Simulation summary

Compound & Space group & System & Theory & DOS near E$_{F}$ (about ±0.4 eV) [states/eV per atom] \\
\hline
ordered Si$_{0.5}$Sn$_{0.5}$ & I$\bar{4}$m2 & Ge incorporated on the Sn sublattice (next to 4 Sn), 20% Ge & r²SCAN & 0.036 \\
WTiSiC$_{3}$ & P3m1 & Ge incorporated on the C sublattice (next to 1 Ti and 3 W), 1 in 12 & GGA-PBEsol & 0.344 \\
Sr-Mg-Ag-Al compound SrMgAgAl$_{2}$ & Imm2 & neutral antisite Mg on the Sr sublattice, 25-atom cell & rev-vdW-DF2 & 0.452 \\
Pt2Si & I4/mmm & Sb substituting for Pt, 25% Sb & GGA-PBEsol & 0.417 \\